DFT results

compound & symmetry & system & functional & frequency below which heat is carried (50%) [cm-1] & frequency below which heat is carried (90%) [cm-1] \\
\hline
SrCa$_2$As$_2$ & P$\bar{3}$m1 & at T = 300 K & r2SCAN+rVV10 & 57 & 114 \\
KNa2BN2 & I4/mmm & at 300 K & r2SCAN & 105 & 230 \\
CoGa(BO$_3$)$_2$ & R$\bar{3}$ & at T = 600 K & r2SCAN+U & 124 & 312 \\
RuBi4I2 & I4/m & at 300 K & r2SCAN+rVV10 & 18 & 93 \\